DFT results

Q: What does HSE06 on r2SCAN geometries give for β-Ga2O3 (C2/m) with substitutional Ce_Ga at a concentration of 1.6×10²¹ cm⁻³ (4.17% of Ga sites) (periodic array of neutral dopants, site beside 6 O, at the undoped r2SCAN lattice, site symmetry m, no spin-orbit coupling) (remark: not checked against measurements)?
A: The CBM weight on Ce is 0.8 % and the CB edge exchange splitting (minority spin minus majority spin) is 0.000 eV.

Task: estimate the HSE06 on r2SCAN geometries result for crystalline InGaZnO4 (R3m) at a substitutional Ce doping level of 3.1×10²¹/cm³ (In-site fraction 25%) (crystal with Ga and Zn in separate layers, periodic array of neutral dopants, at the undoped r2SCAN lattice, no spin-orbit coupling) (remark: not checked against measurements).
Answer: CBM weight on Ce 1.0 % and CB edge exchange splitting (minority spin minus majority spin) 0.006 eV